DFT-PBEsol predicts that Mg5S2Te3 [No. 119] (+5.4% shear strain between [110] and [001]) has a static k value of 8. DFT-PBEsol predicts that Li2PbGeCl6 [R3] has a static k value of 18. DFT (r2SCAN) gives Rb3WO3F3 [R3] (+3% shear strain between [1-100] and [11-20]) a static k value of 7. r2SCAN+D3(BJ) predicts that AsCaCdH [No. 186] has a static k value of 15. DFT-PBEsol predicts that AsAuBa2 [No. 166] (remark: doubtful) has a static k value of 21. DFT (r2SCAN) gives F3IPdRb2 [No. 38] (remark: doubtful) a static k value of 7. DFT (r2SCAN) predicts that AlRbS2 [No. 15] has a static k value of 7. DFT-PBEsol predicts that CaPb4S5 [No. 87] (remark: doubtful) has a static k value of 64. DFT-PBEsol gives AgAlS2 [No. 33] (at 2 GPa) a static k value of 8. DFT-PBEsol gives HfIn2O6Zn [No. 146] a static k value of 18. DFT-PBEsol gives BaBiAsO6 [P312] a static k value of 12. DFT (r2SCAN) predicts that Br5Li3Tl2 [No. 12] has a static k value of 15.